compound & case & theory & remark & surface density of contacts between the film's O and the electrode's Ni [per nm²] & min. contact length (film O to electrode Ni) [angstrom] & average O–Ni contact length (O in the film, Ni in the electrode) [angstrom] & surface density of contacts between the film's Pb and the electrode's Ni [per nm²] & min. contact length (film Pb to electrode Ni) [angstrom] & average Pb–Ni contact length (Pb in the film, Ni in the electrode) [angstrom] \\
\hline
t-PbTiO$_{3}$(001) (space group P4mm) between Ni-terminated NiAl(001) electrodes in short circuit & 16 cation planes thick, ending in TiO2 below and PbO above, CsCl-type NiAl strained to fit the film, abrupt single-domain model, polarized away from the top interface, at the interface that the polarization points away from & r2SCAN+rVV10 & not checked against measurements & 6.6 & 1.88 & 1.88 & 6.6 & 2.51 & 2.51 \\